the reaction Mo(C6H6)2* → Mo(cyclo[CCHCHCHCHCH])(C6H6)* + H* on Mo(110) precovered with 9.1 NH per nm², 1.75 nm² cell by r2SCAN+rVV10//rev-vdW-DF2 (remark: the same calculation in rev-vdW-DF2 missed its lab check on clean surfaces' barriers; the layer rearranges into a higher form than its reference, and a lower one may exist; the barrier may be too high, as the path starts above the reactants' lowest state) -> activation energy from the adsorbed reactant 1.04 eV
the reaction CHCO* → CH* + CO* on Ir(111) by optB88-vdW//rev-vdW-DF2 (remark: the same calculation in rev-vdW-DF2 missed its lab check) -> activation energy from the adsorbed reactant 0.44 eV
dissociation of adsorbed C2H6 into adsorbed C2H5 and H on Ru(10-15) by RPBE//rev-vdW-DF2 (remark: the reactant is unbound in this method, so this means little) -> activation energy from the adsorbed reactant 0.67 eV
dissociation of adsorbed N2O into adsorbed N2 and O on Ni(111) by r2SCAN+rVV10//rev-vdW-DF2 (remark: the same calculation in rev-vdW-DF2 missed its lab check) -> activation energy from the adsorbed reactant 0.01 eV, apparent activation barrier, referenced to the gas-phase reactant -0.95 eV
elementary step CHCHCHCC* → CHCHCH* + C2* on NiSi(111) with mixed Ni/Si termination by RPBE//rev-vdW-DF2 -> activation energy from the adsorbed reactant 1.61 eV
reaction Pt(cod)* → Pt* + cod* on Si-terminated PtSi(011) (axes b < a < c), cod: 1,5-cyclooctadiene by RPBE//rev-vdW-DF2 (remark: the saddle has no imaginary mode on a rigid slab) -> activation energy from the adsorbed reactant 2.33 eV
fragmentation of adsorbed CHCCH into CHC and CH adspecies on Al-terminated RuAl(100) by optB88-vdW//rev-vdW-DF2 (remark: the same calculation in rev-vdW-DF2 missed its lab check) -> activation energy from the adsorbed reactant 1.55 eV
dissociation of adsorbed CH3NCH2 into CH2NCH2* and H* on Si-terminated NiSi2(111) by rev-vdW-DF2 (remark: this method missed its lab check) -> activation energy from the adsorbed reactant 0.78 eV, apparent activation barrier, referenced to the gas-phase reactant -0.58 eV
dissociation of adsorbed CH2CO into adsorbed CH2C and O on Rh(211) by RPBE//rev-vdW-DF2 -> activation energy from the adsorbed reactant 0.58 eV, apparent activation barrier, referenced to the gas-phase reactant -0.34 eV
BC(a) → B(a) + C(a) step on the CoSi2(111) slab terminated by Si by rev-vdW-DF2 (remark: this method missed its lab check) -> activation energy from the adsorbed reactant 1.74 eV
CHNH2* dissociation to CHNH* and H* on C54-phase TiSi2(131) with mixed Si/Ti termination (indexed with a < b < c) by RPBE//rev-vdW-DF2 -> activation energy from the adsorbed reactant 1.08 eV
the reaction O2* → 2 O* on Ru/Si-terminated CsCl-type RuSi(110) precovered with 13.4 O per nm², 0.97 nm² cell by r2SCAN+rVV10//rev-vdW-DF2 (remark: the same calculation in rev-vdW-DF2 missed its lab check on clean surfaces' barriers; the surface itself rearranges; the layer rearranges into a higher form than its reference, and a lower one may exist; an adsorbed state may be short-lived; it may split as it lands; the layer has a lower arrangement that the search missed; may include a further rebuilding of the surface; the path may rise further; only an estimate, as no saddle converged; the top lies below the separated reactants or products) -> activation energy from the adsorbed reactant -0.01 eV
ring-opening step cyclo[CCCHCHCH]* → CCHCHCHC* on Al/Rh-terminated RhAl(110) by optB88-vdW//rev-vdW-DF2 (remark: the same calculation in rev-vdW-DF2 missed its lab check) -> activation energy from the adsorbed reactant 0.88 eV
bond scission of adsorbed SiI2OH that gives SiI2* and OH* on Si-terminated MoSi2(112) with the tetragonal crystal structure by rev-vdW-DF2 (remark: this method missed its lab check; the saddle is mainly another motion than the bond's breaking) -> activation energy from the adsorbed reactant 0.16 eV
elementary step SiH2I2* + * → SiH2I* + I* on tetragonal WSi2(112) with Si termination by RPBE//rev-vdW-DF2 (remark: the reactant is unbound in this method, so this means little) -> activation energy from the adsorbed reactant 0.33 eV